DFT-HSE06 gives stannite Ag<sub>2</sub>CoSnS<sub>4</sub> (biaxial ε<sub>∥</sub> = +0.8%, (100) plane) a unit cell dimension c of 12.25 angstrom, a calculated density of 4.683 g/cm^3, an average distance from each atom to its closest neighbor of 2.413 angstrom, a minimum first-shell coordination distance d<sub>min</sub> of S of 2.350 angstrom, a maximum first-shell bond length around sulfur of 2.570 angstrom and a strain perpendicular to the (100) plane of -1.161 %.